formula; symmetry; method; formation energy [eV per atom]
GaV2O4; I4_1md; r2SCAN+U; -2.4
MgNi2C; P4/mmm; r2SCAN; 0.1